## V6Mo3W [Amm2]
HSEsol results
density of states within about 0.4 eV of the Fermi level: 0.789 states/eV per atom
energy of mixing from V3W2 and V3Mo2 in the I4/mmm structure: 0.781 meV/atom

## Cu3Au-type Ni3Sn
vdW-DF-cx results
density of states within about 0.4 eV of the Fermi level: 0.848 states/eV per atom

## CaNiOS [Cmc21]
r2SCAN+rVV10 results
density of states within about 0.4 eV of the Fermi level: 0.786 states/eV per atom

## AgSb2F12 [P-1]
rVV10 results
density of states within about 0.4 eV of the Fermi level: 0.263 states/eV per atom

## CaPdNiP2 [F222]
DFT-r2SCAN results
density of states within about 0.4 eV of the Fermi level: 0.447 states/eV per atom

## BaSr3Ga4Si4 [P-6m2]
DFT-PBEsol results
density of states within about 0.4 eV of the Fermi level: 0.393 states/eV per atom
shear modulus (Hill average): 43.14 GPa
Young's modulus (Hill average): 103.4 GPa
elastic constant C11: 135.8 GPa
elastic constant C12: 39.33 GPa
elastic constant C13: 25.10 GPa

## Al2P [C2/m]
DFT (LDA) results
density of states within about 0.4 eV of the Fermi level: 0.396 states/eV per atom

## Pd2AuCu2 [C2/m]
DFT-PBEsol results
density of states within about 0.4 eV of the Fermi level: 0.467 states/eV per atom
shear modulus (Hill average): 46.63 GPa
Young's modulus (Hill average): 128.9 GPa
Poisson's ratio (Hill average): 0.383
longitudinal speed of sound in a polycrystal: 4.365 km/s
transverse speed of sound in a polycrystal: 1.903 km/s

## Ga7N5As2 [R3m]
DFT-PBEsol results
density of states within about 0.4 eV of the Fermi level: 0.141 states/eV per atom

## BaCu2Al [C2/m]
DFT-r2SCAN results
remark: doubtful: the k-mesh, or the interpolation on it, may be too coarse
density of states within about 0.4 eV of the Fermi level: 0.581 states/eV per atom

## InAl6Sb3As4 [C2/m]
vdW-DF-cx results
density of states within about 0.4 eV of the Fermi level: 0.378 states/eV per atom

## Zr2AlB6 [R-3m]
DFT-PBEsol results
density of states within about 0.4 eV of the Fermi level: 0.164 states/eV per atom
shear modulus (Hill average): 193.2 GPa
Young's modulus (Hill average): 452.6 GPa
highest zone-centre vibration of the computed cell: 879.3 cm⁻¹
energy of mixing from ZrB2 and AlB2 in the P6/mmm structure: 56.59 meV/atom
Poisson's ratio (Hill average): 0.171